Simulation summary

Formula & Case & Functional & Remark & Result \\
\hline
amorphous In-Ga-Zn oxide (In:Ga:Zn = 3:1:1) & Zn atom (bonded to 4 O; 2.60 Å from the defect) at interstitial H (charge +1; as a hydroxyl; nearest metals In at 2.5 Å, Zn at 2.6 Å, In at 2.8 Å, In at 2.8 Å and Zn at 2.8 Å) & r²SCAN & such values missed their lab check; a learned potential made the glass; includes a lasting rearrangement of the glass & C_Q (e²qQ/h) of ⁶⁷Zn 23.2 MHz; electric-field-gradient (EFG) asymmetry η 0.57 \\
In-Ga-Zn oxide (amorphous, 2:1:3 metal atomic ratio) & O atom (neighbours Ga at 1.91 Å (which has 3 O), Zn at 1.95 Å (4 O), Ga at 1.96 Å (5 O), Zn at 2.04 Å (4 O); 2.73 Å from the defect) at an O vacancy (charge +1; the missing O was bonded to 1 In, 1 Ga and 1 Zn; nearest metals Ga at 2.0 Å, Zn at 2.2 Å, In at 2.3 Å, In at 2.9 Å and Zn at 3.2 Å) & LAK on r2SCAN geometries & a learned potential made the glass; this form is never the stable one in HSE06 & s-channel spin population in the atom's projector augmented-wave sphere 0.005 electrons; p component of the local spin magnetization in the PAW sphere 0.046 electrons \\